Computed values

DFT-r2SCAN predicts that a (1 0 0)-oriented Ti2Mn2CoIrSi2 surface (space group P-4m2) (terminated by TiMnIrSi over TiMnCoSi, from the bulk band edges) has a VBM depth below vacuum of 4.40 eV.